Computed values

formula	case	theory	remark	reaction barrier measured from the adsorbed reactant [eV]	transition-state level on the energy profile, with the gas-phase reactant as zero [eV]
the reaction Ru(cymene)(chd)* → Ru(cyclo[CH2CHCHCHCHCH])(cymene)* + H* on Ru(0001)	chd: 1,3-cyclohexadiene, cymene: p-cymene	optB88-vdW//rev-vdW-DF2	the same calculation in rev-vdW-DF2 missed its lab check	0.75	-1.01